DFT results

formula	case	theory	remark	result
organosilicate glass (SiCOH) with CH3/Si = 2/3 (Si27C18O45H54 model)	reaction Si-O + CH3OH → Si-OCH3 + H-O of one molecule with one Si-O bond, lowest found in a search over such bonds	PBE0-D3(BJ) on r2SCAN+rVV10 geometries	barely checked against measurements; the glass is a bond-switching model; probably about 0.2 eV too low, to judge by coupled cluster on molecules	transition-state energy (relative to the free gas and the empty glass) 0.80 eV
amorphous Al2O3 film surface with an areal OH density of 7.2/nm²	reaction O-H* + MoOCl4 → O-MoOCl3* + HCl at a full inhibitor layer of aniline (bound by aniline + OH* → C6H6N* + H2O; 4.5 per nm²), less one molecule per cell,, 1.11 nm² cell	optB88-vdW//r2SCAN+rVV10	not checked against measurements; from a constrained structure, not a true saddle; one patch of a glass that a learned potential made; the slab has a lower form; the true top may be higher	transition-state energy (relative to the separated reactants) 0.58 eV; activation barrier (from the adsorbed state) 1.86 eV; shift of the transition-state energy by the inhibitor (inhibited less uninhibited surface, each at its best site) 1.78 eV
Pt(111) (clean surface)	reaction [C2H4O]H* + MoO2Cl2 → [C2H4O]MoO2Cl* + HCl at a full inhibitor layer of ethanol (bound by EtOH → C2H5O* + ½ H2; 4.2 per nm²), less one molecule per cell,, 1.67 nm² cell	rev-vdW-DF2//r2SCAN+rVV10	not checked against measurements; a higher saddle may lie on the way; a lower path may exist; an unconfirmed saddle	transition-state energy (relative to the separated reactants) 0.24 eV; activation barrier (from the adsorbed state) 1.00 eV
Mo(110) (clean surface)	reaction Mo(C6H6)2 → C12H11Mo* + H* (by C-H scission) at a full inhibitor layer of butanethiol (bound by BuSH → C4H9S* + ½ H2; 5.9 per nm²), less one molecule per cell,, 1.54 nm² cell	r2SCAN+rVV10	not checked against measurements; a spectator ligand has slipped on or left its metal; a structure isn't fully relaxed	transition-state energy (relative to the separated reactants) 2.62 eV; shift of the transition-state energy by the inhibitor (inhibited less uninhibited surface, each at its best site) 5.97 eV; reaction energy (from the separated reactants to the adsorbed products) 1.48 eV